[phonons alone in PBEsol, at 300 K] rocksalt scandium monophosphide (Fm-3m): electron λ_mfp(300 K) = 30.3 nm
[linear response in PBEsol] cubic Nb2ReTc (Fm-3m): electron-phonon interaction constant λ = 0.17
[r²SCAN] monoclinic Tl2CdZrS4 (C2/c): electron effective mass for density of states calculations = 1.22 m_e, electron effective mass in the lightest direction = 0.40 m_e, electron effective mass in the heaviest direction = 3.31 m_e, energy separation to the next conduction band at the CBM = 0.55 eV, valence-band DOS effective mass = 0.44 m_e, minimum eigenvalue of the hole effective-mass tensor = 0.18 m_e
[PBEsol, of the electrons alone] tetragonal Na5CuO2Te (P4/mmm): refractive index n = 1.991, optical birefringence = 0.008